DFT results

Within r2SCAN+rVV10, the Pd₂₀Te₇(01-12)/La₂TiO₅(100) interface is found to have a shortest interatomic distance across the interface of 2.15 Å and an interfacial dipole of 1.01 eV. P-6m2 WC(10-11) on Pmn21 Cu2ZnSiS4(010) was studied in r2SCAN+rVV10, where its shortest interatomic distance across the interface equals 1.95 Å and its interfacial dipole equals -0.41 eV. Within r2SCAN+rVV10, the NiS(11-20)/SnO(001) interface is found to have a shortest interatomic distance across the interface of 2.45 Å and an interfacial dipole of 1.62 eV. Fm-3m TiC(100) on P-4m2 HgCdTe2(001) [zincblende (100)] was studied in r2SCAN+rVV10, where its shortest interatomic distance across the interface equals 2.43 Å and its interfacial dipole equals -0.18 eV.